Simulation summary

Calculations on Ba(OH)F·H2O in Cm with r2SCAN+rVV10 yield an energy of formation of -2.01 eV per atom. With PBE, we obtain for monoclinic AlBC in P21/m a density of 2.98 g/cm³, a cohesive energy of 5.67 eV/atom and a states at Fermi level of 0.12 per eV per atom. With r2SCAN+U, we obtain for triclinic Li3Mn2P3O12 in P-1 a net moment of 0.00 μB per atom. Calculations on alpha-Bi2Te3 with HSE06 yield a calculated band gap of 0.96 eV. As measured, it has a band gap of 0.13 eV (298 K). With r2SCAN, we obtain for cubic GaTcTi2 in F-43m a net moment of 0.00 μB per atom. Calculations on trigonal Be2RbCl5 in P31m with PBE yield a volume of 25.9 Å³ per atom. Calculations on tetragonal ordered TiRu2Ge0.5Si0.5 in P4/mmm with r2SCAN yield a calculated least direct gap of 0.09 eV. With PBE, we obtain for full-Heusler SnPd2Sc a shear modulus of 34 GPa and a Young's modulus of 92 GPa. Calculations on rhombohedral Co4Na3O8 in R-3m with r2SCAN yield a volume of 9.8 Å³ per atom. With r2SCAN, we obtain for monoclinic TaHf2GdB6 in Pm a shear modulus of 159 GPa and a Young's modulus of 374 GPa. Calculations on tetragonal AuAgRb2I6 in I4/mmm with HSE06 yield a calculated least direct gap of 0.85 eV. Calculations on Dy4Rh7Sn6 in Im-3m with r2SCAN yield a density of 10.43 g/cm³, an energy above competing phases of -20 meV/atom and a states at Fermi level of 0.49 per eV per atom.